CaMgPtIn (Amm2) by r2SCAN -> electric field gradient (EFG) Vzz at magnesium nuclei 1.13 ×10²¹ V/m², (Vxx − Vyy)/Vzz at the Mg site 0.83, magnitude of CQ(Mg) 5.45 MHz, Mg NQR frequency ν_NQR (highest line) 1.48 MHz, electric field gradient (EFG) Vzz at indium nuclei -2.76 ×10²¹ V/m², (Vxx − Vyy)/Vzz at the In site 0.75
AlMoSbO6 (P-31c, #163) by r2SCAN -> electric field gradient (EFG) Vzz at aluminum nuclei 0.37 ×10²¹ V/m², (Vxx − Vyy)/Vzz at the Al site 0.18, magnitude of CQ(Al) 1.30 MHz, Al NQR frequency ν_NQR (highest line) 0.388 MHz, electric field gradient (EFG) Vzz at molybdenum nuclei 14.9 ×10²¹ V/m², (Vxx − Vyy)/Vzz at the Mo site 0.02
CaEuNCl (R3m, #160) by r2SCAN -> electric field gradient (EFG) Vzz at chlorine nuclei 2.46 ×10²¹ V/m², (Vxx − Vyy)/Vzz at the Cl site 0.00, magnitude of CQ(Cl) 4.85 MHz, Cl NQR frequency ν_NQR (highest line) 2.43 MHz
MnNi6Pt5 intermetallic (Cmmm, #65) by r2SCAN -> electric field gradient (EFG) Vzz at manganese nuclei 2.48 ×10²¹ V/m², (Vxx − Vyy)/Vzz at the Mn site 0.27, magnitude of CQ(Mn) 19.8 MHz, Mn NQR frequency ν_NQR (highest line) 5.86 MHz
TaAgAl2 intermetallic (P4/mmm, #123) by r2SCAN -> electric field gradient (EFG) Vzz at tantalum nuclei -0.74 ×10²¹ V/m², (Vxx − Vyy)/Vzz at the Ta site 0.00, magnitude of CQ(Ta) 57.1 MHz, Ta NQR frequency ν_NQR (highest line) 12.2 MHz, electric field gradient (EFG) Vzz at silver nuclei 10.9 ×10²¹ V/m², (Vxx − Vyy)/Vzz at the Ag site 0.00
Rh2SnSi (rhodium tin silicide) (P21/c, #14) by r2SCAN -> electric field gradient (EFG) Vzz at tin nuclei -10.1 ×10²¹ V/m², (Vxx − Vyy)/Vzz at the Sn site 0.91, electric field gradient (EFG) Vzz at silicon nuclei -2.62 ×10²¹ V/m², (Vxx − Vyy)/Vzz at the Si site 0.93
Ni12In3Sb (nickel indium antimonide) (P4/mmm, #123) by r2SCAN -> electric field gradient (EFG) Vzz at antimony nuclei 1.44 ×10²¹ V/m², (Vxx − Vyy)/Vzz at the Sb site 0.00, magnitude of CQ(Sb) 18.9 MHz, Sb NQR frequency ν_NQR (highest line) 5.68 MHz
WMo3Te2Se6 (P-6m2, #187) by r²SCAN+rVV10 -> electric field gradient (EFG) Vzz at tungsten nuclei -19.1 ×10²¹ V/m², (Vxx − Vyy)/Vzz at the W site 0.00, electric field gradient (EFG) Vzz at tellurium nuclei -19.2 ×10²¹ V/m², (Vxx − Vyy)/Vzz at the Te site 0.00
BiPdPtO6 (P-31c) by r2SCAN -> electric field gradient (EFG) Vzz at bismuth nuclei -11.6 ×10²¹ V/m², (Vxx − Vyy)/Vzz at the Bi site 0.00, magnitude of CQ(Bi) 119 MHz, Bi NQR frequency ν_NQR (highest line) 19.8 MHz, electric field gradient (EFG) Vzz at oxygen nuclei -14.7 ×10²¹ V/m², (Vxx − Vyy)/Vzz at the O site 0.04
KMgI2Cl (P21/m, #11) by r²SCAN+rVV10 -> electric field gradient (EFG) Vzz at potassium nuclei 1.46 ×10²¹ V/m², (Vxx − Vyy)/Vzz at the K site 0.68, magnitude of CQ(K) 2.12 MHz, K NQR frequency ν_NQR (highest line) 1.14 MHz, electric field gradient (EFG) Vzz at magnesium nuclei -1.12 ×10²¹ V/m², (Vxx − Vyy)/Vzz at the Mg site 0.27
orthorhombic perovskite TbScO3 by r2SCAN -> electric field gradient (EFG) Vzz at scandium nuclei -1.35 ×10²¹ V/m², (Vxx − Vyy)/Vzz at the Sc site 0.94, magnitude of CQ(Sc) 7.19 MHz, Sc NQR frequency ν_NQR (highest line) 1.39 MHz
SrAl2Sn2 (P-3m1) by r2SCAN -> electric field gradient (EFG) Vzz at strontium nuclei 0.02 ×10²¹ V/m², electric field gradient (EFG) Vzz at aluminum nuclei 0.24 ×10²¹ V/m², (Vxx − Vyy)/Vzz at the Al site 0.00, magnitude of CQ(Al) 0.837 MHz, Al NQR frequency ν_NQR (highest line) 0.251 MHz, electric field gradient (EFG) Vzz at tin nuclei -2.38 ×10²¹ V/m²
Rb2BaInAs2 (rubidium barium indium arsenide) (Pmc21, #26) by r²SCAN+rVV10 -> electric field gradient (EFG) Vzz at barium nuclei 15.0 ×10²¹ V/m², (Vxx − Vyy)/Vzz at the Ba site 0.20, magnitude of CQ(Ba) 85.8 MHz, Ba NQR frequency ν_NQR (highest line) 43.2 MHz, electric field gradient (EFG) Vzz at indium nuclei -4.84 ×10²¹ V/m², (Vxx − Vyy)/Vzz at the In site 0.85
Li3MgNi3O8 (lithium magnesium nickel oxide) (P1, #1) by r²SCAN+U -> electric field gradient (EFG) Vzz at magnesium nuclei -1.21 ×10²¹ V/m², (Vxx − Vyy)/Vzz at the Mg site 0.88, magnitude of CQ(Mg) 5.82 MHz, Mg NQR frequency ν_NQR (highest line) 1.57 MHz
Pd2PtBi4 intermetallic (C2/m, #12) by r²SCAN+rVV10 -> electric field gradient (EFG) Vzz at palladium nuclei -3.50 ×10²¹ V/m², (Vxx − Vyy)/Vzz at the Pd site 0.04, magnitude of CQ(Pd) 55.9 MHz, Pd NQR frequency ν_NQR (highest line) 16.8 MHz
MgIn6Ga2 intermetallic (Immm, #71) by r2SCAN -> electric field gradient (EFG) Vzz at magnesium nuclei 1.29 ×10²¹ V/m², (Vxx − Vyy)/Vzz at the Mg site 0.23, magnitude of CQ(Mg) 6.19 MHz, Mg NQR frequency ν_NQR (highest line) 1.84 MHz, electric field gradient (EFG) Vzz at gallium nuclei -3.01 ×10²¹ V/m², (Vxx − Vyy)/Vzz at the Ga site 0.27
Ba2Pd4In3Ga (P-4m2) by r2SCAN -> electric field gradient (EFG) Vzz at barium nuclei -1.88 ×10²¹ V/m², (Vxx − Vyy)/Vzz at the Ba site 0.31, magnitude of CQ(Ba) 10.7 MHz, Ba NQR frequency ν_NQR (highest line) 5.44 MHz, electric field gradient (EFG) Vzz at gallium nuclei 3.07 ×10²¹ V/m², (Vxx − Vyy)/Vzz at the Ga site 0.00
Rb (I4/mmm, #139) by r2SCAN -> electric field gradient (EFG) Vzz at rubidium nuclei 0.00 ×10²¹ V/m²
Sr2Pd4Ge3Bi (P-4m2, #115) by r2SCAN -> electric field gradient (EFG) Vzz at strontium nuclei 1.40 ×10²¹ V/m², (Vxx − Vyy)/Vzz at the Sr site 0.57, magnitude of CQ(Sr) 10.3 MHz, Sr NQR frequency ν_NQR (highest line) 1.68 MHz, electric field gradient (EFG) Vzz at bismuth nuclei -48.3 ×10²¹ V/m², (Vxx − Vyy)/Vzz at the Bi site 0.00
CaYPd4Al2 intermetallic (P-6m2, #187) by r2SCAN -> electric field gradient (EFG) Vzz at aluminum nuclei 3.42 ×10²¹ V/m², (Vxx − Vyy)/Vzz at the Al site 0.00, magnitude of CQ(Al) 12.1 MHz, Al NQR frequency ν_NQR (highest line) 3.64 MHz
SrCa2Pd3Pt6 intermetallic (R-3m, #166) by r2SCAN -> electric field gradient (EFG) Vzz at strontium nuclei 5.44 ×10²¹ V/m², (Vxx − Vyy)/Vzz at the Sr site 0.00, magnitude of CQ(Sr) 40.1 MHz, Sr NQR frequency ν_NQR (highest line) 6.69 MHz, electric field gradient (EFG) Vzz at calcium nuclei 0.28 ×10²¹ V/m², (Vxx − Vyy)/Vzz at the Ca site 0.00
AgGaSeS (I212121, #24) by r2SCAN -> electric field gradient (EFG) Vzz at silver nuclei 4.76 ×10²¹ V/m², (Vxx − Vyy)/Vzz at the Ag site 0.94, electric field gradient (EFG) Vzz at gallium nuclei 0.16 ×10²¹ V/m², (Vxx − Vyy)/Vzz at the Ga site 0.40, magnitude of CQ(Ga) 0.660 MHz, Ga NQR frequency ν_NQR (highest line) 0.338 MHz
Co2RhPd intermetallic (P4/mmm, #123) by r2SCAN -> electric field gradient (EFG) Vzz at cobalt nuclei 2.88 ×10²¹ V/m², (Vxx − Vyy)/Vzz at the Co site 0.00, magnitude of CQ(Co) 29.3 MHz, Co NQR frequency ν_NQR (highest line) 6.27 MHz, electric field gradient (EFG) Vzz at rhodium nuclei 0.23 ×10²¹ V/m², (Vxx − Vyy)/Vzz at the Rh site 0.00
RhSeF (P3m1, #156) by r²SCAN+rVV10 -> electric field gradient (EFG) Vzz at rhodium nuclei -0.68 ×10²¹ V/m², (Vxx − Vyy)/Vzz at the Rh site 0.00, electric field gradient (EFG) Vzz at selenium nuclei -20.5 ×10²¹ V/m², (Vxx − Vyy)/Vzz at the Se site 0.00, electric field gradient (EFG) Vzz at fluorine nuclei -2.60 ×10²¹ V/m², (Vxx − Vyy)/Vzz at the F site 0.00